{"compound": "VFeB2", "space_group": "Amm2, orthorhombic", "system": "at p = 10 GPa", "method": "SOGGA11", "magnetization M [μ_B/atom]": 0.4}
{"compound": "NiCu3", "space_group": "Cmmm, orthorhombic", "method": "AM05", "E_form [eV/atom]": 0.0}
{"compound": "Mg5Se2STe2", "space_group": "Cm, monoclinic", "method": "r2SCAN meta-GGA", "hole effective mass m_h* harmonically averaged over directions [m₀]": 0.632, "maximum phonon frequency at Γ (simulation cell) [cm^-1]": 342.9, "enthalpy of mixing ΔH_mix from the Imm2 end members Mg5Se3Te2 and Mg5S3Te2 [meV atom⁻¹]": 1.558}
{"compound": "Sc4Al3N7", "space_group": "R3m, rhombohedral", "method": "PET-OMat-S (machine-learned potential)", "wavenumber of the lowest-lying optical phonon at the Brillouin zone centre (negative if imaginary) [cm^-1]": 93.31}
{"compound": "ZrIrCoAl", "space_group": "F-43m", "method": "DFT-LDA", "magnetization M [μ_B/atom]": 0.2}
{"compound": "MgCd4S5", "space_group": "R3m, rhombohedral", "system": "(11-20) biaxial strain, ε = -3.6%", "method": "HSE06 hybrid DFT", "theoretical band gap [eV]": 2.3}
{"compound": "AgAcPH", "space_group": "P4/nmm, tetragonal", "method": "SevenNet-0 (machine-learned potential)", "remark": "without LO-TO splitting", "highest Γ-point phonon frequency [cm^-1]": 914}
{"compound": "Ga2Al2N3As", "space_group": "P3m1", "system": "+1% biaxial strain in the (0001) plane", "method": "optB88-vdW", "density of states within about 0.2 eV of the Fermi energy [states/eV per atom]": 0.113}
{"compound": "Sc2YGaN4", "space_group": "R3m, rhombohedral", "system": "cell parameters taken from Sc2InGaN4", "method": "r2SCAN+D3(BJ)", "wavenumber of the lowest-lying optical phonon at the Brillouin zone centre (negative if imaginary) [cm^-1]": 110.9, "mean high-frequency relative permittivity": 8.886, "directionally averaged long-wavelength refractive index": 2.981}
{"compound": "Ti5WC3", "space_group": "P3m1, trigonal", "method": "MACE-MPA-0 (machine-learned potential)", "wavenumber of the lowest-lying optical phonon at the Brillouin zone centre (negative if imaginary) [cm^-1]": 26.14}
{"compound": "BeO", "space_group": "I4/m, tetragonal", "method": "GGA-PBEsol", "wavenumber of the lowest-lying optical phonon at the Brillouin zone centre (negative if imaginary) [cm^-1]": 239.4, "directionally averaged lattice thermal conductivity κ_L at 300 K [W m-1 K-1]": 111.7, "lattice contribution to the thermal conductivity normal to the c axis at 300 K [W m-1 K-1]": 95.03, "c-axis phonon thermal conductivity κ_ph at T = 300 K [W m-1 K-1]": 145.0, "isotropic average of the lattice thermal conductivity tensor at 300 K in the absence of isotopic disorder [W m-1 K-1]": 112.1, "experimental value": "BeO (P63mc): thermal conductivity 220 W/(m K); BeO (alpha, P63mc): thermal conductivity 2.72 W/(cm K) (300 K); BeO (bromellite, P63mc): thermal conductivity 370 W/(m K) (in the basal plane)"}
{"compound": "BaCu2GeSe4", "space_group": "I222, orthorhombic", "system": "(001) biaxial strain, ε = -0.75%", "method": "r2SCAN meta-GGA", "longest Ge–neighbour distance in the first coordination sphere [Å]": 2.376, "ε_zz (z normal to the (001) plane) [%]": 0.668}
{"compound": "Zn2SSe", "space_group": "P-4m2", "system": "+2.4% biaxial strain in the (001) plane", "method": "optB88-vdW", "volume [Å³ per atom]": 22}
{"compound": "GaAlO3", "space_group": "R-3, rhombohedral", "method": "r2SCAN meta-GGA", "remark": "without LO-TO splitting", "highest Γ-point phonon frequency [cm^-1]": 732}
{"compound": "Ti2MnFeRu4", "space_group": "I4/mmm", "method": "HSE06 hybrid DFT", "theoretical band gap [eV]": 0.0}
{"compound": "CsSrTlI6", "space_group": "P312, trigonal", "method": "r2SCAN meta-GGA", "mean high-frequency relative permittivity": 3.540, "directionally averaged long-wavelength refractive index": 1.881}
{"compound": "Ir6Cu3Mg2Zn", "space_group": "Cmm2, orthorhombic", "method": "PET-OMAD-S (machine-learned potential)", "G_VRH [GPa]": 104.7, "E_Hill [GPa]": 261.8, "maximum phonon frequency at Γ (simulation cell) [cm^-1]": 331.4, "enthalpy of mixing ΔH_mix from the P4mm end members Ir2CuZn and Ir2CuMg [meV atom⁻¹]": -9.840, "Poisson's ratio (Voigt–Reuss–Hill average)": 0.250, "isotropic aggregate V_P [km/s]": 4.646}
{"compound": "Ti2IrN", "space_group": "R-3m, rhombohedral", "method": "GGA-PBEsol", "volume [Å³ per atom]": 12}
{"compound": "Si4GeSn3", "space_group": "P2, monoclinic", "system": "+2.4% uniaxial strain parallel to [001]", "method": "HSE06 hybrid DFT", "remark": "doubtful", "theoretical band gap [eV]": 0.2}
{"compound": "Rb3KH4", "space_group": "Pm-3m, cubic", "method": "rev-vdW-DF2", "volume [Å³ per atom]": 24}
{"compound": "HgPbZn3S3Te2", "space_group": "Cm", "method": "GGA-PBEsol", "remark": "without LO-TO splitting", "highest Γ-point phonon frequency [cm^-1]": 320}
{"compound": "AlB2N3", "space_group": "Cmc21, orthorhombic", "method": "optB88-vdW", "volume [Å³ per atom]": 7}
{"compound": "SnSTe", "space_group": "I212121, orthorhombic", "method": "DD-RSH-CAM+SOC", "theoretical band gap [eV]": 2.3}
{"compound": "In5NP3As", "space_group": "Imm2, orthorhombic", "system": "-3% uniaxial strain parallel to [100]", "method": "HSE06 hybrid DFT", "theoretical band gap [eV]": 0.3}
{"compound": "Cd3Sn3S4Se2", "space_group": "P3m1, trigonal", "method": "r2SCAN meta-GGA", "E_form [eV/atom]": -0.6}
{"compound": "VRuP", "space_group": "F-43m, cubic", "method": "r2SCAN meta-GGA", "E_form [eV/atom]": -0.6}
{"compound": "Ga4AlAs2P3", "space_group": "Imm2", "method": "r2SCAN meta-GGA", "hole effective mass m_h* harmonically averaged over directions [m₀]": 0.215}
{"compound": "antifluorite K2Te", "system": "+1.5% uniaxial strain parallel to [001]", "method": "HSE06 hybrid DFT", "theoretical smallest direct gap [eV]": 2.932, "E(ε) − E(0) [meV atom⁻¹]": 0.588, "uniaxial stress (tension positive) [GPa]": 0.289}
{"compound": "HgPbSe2", "space_group": "Pmc21, orthorhombic", "method": "HSE06 hybrid DFT", "theoretical band gap [eV]": 1.5}
{"compound": "Sc2NiP", "space_group": "Amm2", "method": "PET-OMat-S (machine-learned potential)", "E_form [eV/atom]": -1.0}
{"compound": "Ba3Sn2O7", "space_group": "Cmmm, orthorhombic", "system": "+2% (001) biaxial strain, out-of-plane dimension fixed", "method": "MACE-MPA-0+D3(BJ) (machine-learned potential)", "E(ε) − E(0) [meV atom⁻¹]": 6.029, "mean in-plane normal stress in the tension-positive convention [GPa]": 2.755}
{"compound": "chalcopyrite MgSiP2", "space_group": "I-42d, tetragonal", "system": "cell parameters taken from CdSiP2", "method": "r2SCAN meta-GGA", "remark": "without LO-TO splitting", "highest Γ-point phonon frequency [cm^-1]": 467}